Simulation summary

1. low-density a-InGaZnO<sub>4</sub> model with ρ = 5.24 g·cm⁻³, H atom (of a hydroxyl; nearest O at 1.005 and 1.68 Å; its O has Ga at 1.88 Å (which has 4 O), Zn at 1.93 Å (4 O)) at interstitial H (charge +1; as a hydroxyl; nearest metals Ga at 2.5 Å, Zn at 2.5 Å, Zn at 2.9 Å, In at 3.1 Å and In at 3.4 Å): HSE06 on r²SCAN geometries (remark: such values missed their lab check, which had only other elements; a learned potential made the glass) ²H quadrupole coupling constant C_Q 0.183 MHz, quadrupole asymmetry parameter η 0.14
2. In-Zn-O in the amorphous phase (In:Zn at. ratio 1:3), H atom (neighbours Zn at 1.74 Å (which has 3 O), In at 1.86 Å (4 O); nearest O at 2.63 and 2.63 Å) at an O vacancy holding one H (charge +1; as H on metal; the missing O was bonded to 1 In and 3 Zn; nearest metals Zn at 1.9 Å, In at 2.1 Å, Zn at 2.3 Å, Zn at 2.8 Å and Zn at 3.2 Å): r2SCAN (remark: such values missed their lab check, which had only other elements; a learned potential made the glass) ²H quadrupole coupling constant C_Q 0.061 MHz, quadrupole asymmetry parameter η 0.27
3. In-Zn-O in the amorphous phase (In:Zn at. ratio 1:1), H atom (of a hydroxyl; nearest O at 0.978 and 1.81 Å; its O has In at 2.12 Å (which has 5 O), In at 2.18 Å (5 O)) at an O vacancy holding two H (charge +2; as one H on metal and a hydroxyl; the missing O was bonded to 3 In and 1 Zn; nearest metals Zn at 1.9 Å, In at 2.2 Å, In at 2.2 Å, In at 2.7 Å and Zn at 3.3 Å): HSE06 on r²SCAN geometries (remark: such values missed their lab check, which had only other elements; a learned potential made the glass; the structure isn't a minimum in HSE06) ²H quadrupole coupling constant C_Q 0.250 MHz, quadrupole asymmetry parameter η 0.08
4. In-Zn-O in the amorphous phase (In:Zn at. ratio 1:5), H atom (of a hydroxyl; nearest O at 0.969 and 2.08 Å; its O has Zn at 1.97 Å (which has 5 O), Zn at 2.03 Å (5 O), Zn at 2.10 Å (5 O)) at interstitial H (charge +1; as a hydroxyl; nearest metals Zn at 2.4 Å, Zn at 2.5 Å, Zn at 2.6 Å, Zn at 2.6 Å and Zn at 2.7 Å): r2SCAN (remark: such values missed their lab check, which had only other elements; a learned potential made the glass; includes a lasting rearrangement of the glass) ²H quadrupole coupling constant C_Q 0.281 MHz, quadrupole asymmetry parameter η 0.03
5. a-InGaZnO (In:Ga:Zn = 4:2:3), H atom (neighbours Zn at 1.61 Å (which has 3 O), Zn at 2.01 Å (4 O); nearest O at 2.33 and 2.59 Å) at interstitial H (charge -1; as H on metal; nearest metals Zn at 1.6 Å, Zn at 2.0 Å, Ga at 2.5 Å, In at 3.2 Å and In at 3.2 Å): LAK on r²SCAN geometries (remark: such values missed their lab check, which had only other elements; a learned potential made the glass; usually not the lowest form at this charge) ²H quadrupole coupling constant C_Q 0.051 MHz, quadrupole asymmetry parameter η 0.25
6. In-Ga-O in the amorphous phase (In:Ga at. ratio 3:1), H atom (neighbours Ga at 1.54 Å (which has 3 O), In at 1.94 Å (5 O); nearest O at 2.50 and 2.62 Å; H at 2.02 Å) at an O vacancy holding two H (charge 0; as two H on metals; the missing O was bonded to 1 In and 2 Ga; nearest metals Ga at 1.9 Å, Ga at 2.0 Å, In at 2.3 Å, In at 3.2 Å and Ga at 3.2 Å): LAK on r²SCAN geometries (remark: such values missed their lab check, which had only other elements; a learned potential made the glass) ²H quadrupole coupling constant C_Q 0.110 MHz, quadrupole asymmetry parameter η 0.07
7. a-InGaZnO (In:Ga:Zn = 4:1:1), H atom (of a hydroxyl; nearest O at 1.012 and 1.62 Å; its O has Zn at 2.10 Å (which has 4 O), In at 2.17 Å (5 O), In at 2.27 Å (5 O)) at an O vacancy holding two H (charge +2; as one H on metal and a hydroxyl; the missing O was bonded to 3 In and 1 Zn; nearest metals Zn at 1.9 Å, In at 2.1 Å, In at 2.2 Å, In at 2.4 Å and In at 3.6 Å): r2SCAN (remark: such values missed their lab check, which had only other elements; a learned potential made the glass) ²H quadrupole coupling constant C_Q 0.165 MHz, quadrupole asymmetry parameter η 0.04
8. a-InGaZnO (In:Ga:Zn = 3:1:1), H atom (of a hydroxyl; nearest O at 0.997 and 1.75 Å; its O has Ga at 1.85 Å (which has 4 O), In at 2.10 Å (5 O)) at interstitial H (charge -1; as a hydroxyl; nearest metals Ga at 2.5 Å, In at 2.7 Å, In at 3.0 Å, In at 3.0 Å and In at 3.3 Å): LAK on r²SCAN geometries (remark: such values missed their lab check, which had only other elements; a learned potential made the glass; it may ionize in a larger cell; metals trap two of the electrons, and in HSE06 such forms are almost never as stable as charge +1; includes a lasting rearrangement of the glass) ²H quadrupole coupling constant C_Q 0.199 MHz, quadrupole asymmetry parameter η 0.12
9. Ga-Zn-O in the amorphous phase (Ga:Zn at. ratio 2:1), H atom (neighbours Zn at 1.75 Å (which has 3 O), Ga at 1.76 Å (3 O); nearest O at 2.45 and 2.50 Å) at an O vacancy holding one H (charge -1; as H on metal; the missing O was bonded to 2 Ga and 2 Zn; nearest metals Ga at 1.1 Å, Ga at 1.7 Å, Zn at 2.5 Å, Ga at 3.2 Å and Zn at 3.4 Å): LAK on r²SCAN geometries (remark: such values missed their lab check, which had only other elements; a learned potential made the glass; metals trap two of the electrons, and in HSE06 such forms are almost never as stable as charge +1; includes a lasting rearrangement of the glass) ²H quadrupole coupling constant C_Q 0.051 MHz, quadrupole asymmetry parameter η 0.58
10. a-InGaZnO (In:Ga:Zn = 10:1:1), H atom (of a hydroxyl; nearest O at 0.984 and 1.75 Å; its O has In at 2.07 Å (which has 6 O), In at 2.26 Å (6 O)) at interstitial H (charge +1; as a hydroxyl; nearest metals Ga at 2.4 Å, In at 2.6 Å, In at 2.9 Å, In at 3.1 Å and In at 3.3 Å): LAK on r²SCAN geometries (remark: such values missed their lab check, which had only other elements; a learned potential made the glass; includes a lasting rearrangement of the glass) ²H quadrupole coupling constant C_Q 0.232 MHz, quadrupole asymmetry parameter η 0.10
11. a-InGaZnO (In:Ga:Zn = 2:1:1), H atom (neighbours In at 1.78 Å (which has 4 O), In at 2.28 Å (5 O); nearest O at 2.47 and 2.51 Å) at interstitial H (charge -1; as H on metal; nearest metals In at 1.8 Å, In at 2.3 Å, Zn at 2.4 Å, Zn at 3.0 Å and Zn at 3.1 Å): LAK on r²SCAN geometries (remark: such values missed their lab check, which had only other elements; a learned potential made the glass; usually not the lowest form at this charge) ²H quadrupole coupling constant C_Q 0.067 MHz, quadrupole asymmetry parameter η 0.06
12. In-Zn-O in the amorphous phase (In:Zn at. ratio 2:1), H atom (of a hydroxyl; nearest O at 0.991 and 1.71 Å; its O has In at 2.13 Å (which has 6 O), In at 2.22 Å (6 O)) at interstitial H (charge -1; as a hydroxyl; nearest metals In at 2.6 Å, Zn at 2.7 Å, In at 2.7 Å, In at 2.7 Å and Zn at 2.8 Å): r2SCAN (remark: such values missed their lab check, which had only other elements; a learned potential made the glass; it may ionize in a larger cell; metals trap two of the electrons, and in HSE06 such forms are almost never as stable as charge +1) ²H quadrupole coupling constant C_Q 0.214 MHz, quadrupole asymmetry parameter η 0.01
13. In-Ga-O in the amorphous phase (In:Ga at. ratio 1:5), H atom (of a hydroxyl; nearest O at 0.978 and 1.73 Å; its O has Ga at 1.94 Å (which has 5 O), Ga at 2.16 Å (5 O)) at interstitial H (charge -1; as a hydroxyl; nearest metals Ga at 2.6 Å, Ga at 2.6 Å, Ga at 2.7 Å, Ga at 2.8 Å and Ga at 2.8 Å): LAK on r²SCAN geometries (remark: such values missed their lab check, which had only other elements; a learned potential made the glass; metals trap two of the electrons, and in HSE06 such forms are almost never as stable as charge +1; includes a lasting rearrangement of the glass) ²H quadrupole coupling constant C_Q 0.244 MHz, quadrupole asymmetry parameter η 0.02
14. a-InGaZnO (In:Ga:Zn = 1:3:2), H atom (neighbours Ga at 1.69 Å (which has 3 O), In at 1.98 Å (4 O); nearest O at 2.69 and 2.77 Å) at an O vacancy holding one H (charge +1; as H on metal; the missing O was bonded to 2 In, 1 Ga and 1 Zn; nearest metals Ga at 1.7 Å, In at 2.1 Å, In at 2.6 Å, Zn at 2.6 Å and Ga at 3.7 Å): HSE06 on r²SCAN geometries (remark: such values missed their lab check, which had only other elements; a learned potential made the glass) ²H quadrupole coupling constant C_Q 0.063 MHz, quadrupole asymmetry parameter η 0.35
15. Ga-Zn-O in the amorphous phase (Ga:Zn at. ratio 1:2), H atom (neighbours Ga at 1.64 Å (which has 3 O), Zn at 1.78 Å (3 O); nearest O at 2.77 and 2.78 Å) at an O vacancy holding two H (charge 0; as two H on metals; the missing O was bonded to 2 Ga and 1 Zn; nearest metals Ga at 1.8 Å, Zn at 2.0 Å, Zn at 2.5 Å, Zn at 2.6 Å and Zn at 3.5 Å): r2SCAN (remark: such values missed their lab check, which had only other elements; a learned potential made the glass; includes a lasting rearrangement of the glass) ²H quadrupole coupling constant C_Q 0.054 MHz, quadrupole asymmetry parameter η 0.63
16. a-InGaZnO (In:Ga:Zn = 3:1:2), H atom (neighbours In at 1.88 Å (which has 5 O), In at 2.05 Å (4 O); nearest O at 2.56 and 2.57 Å) at an O vacancy holding two H (charge 0; as two H on metals; the missing O was bonded to 2 In and 1 Ga; nearest metals Ga at 1.8 Å, In at 2.1 Å, In at 2.4 Å, Ga at 3.4 Å and Zn at 3.5 Å): r2SCAN (remark: such values missed their lab check, which had only other elements; a learned potential made the glass) ²H quadrupole coupling constant C_Q 0.036 MHz, quadrupole asymmetry parameter η 0.61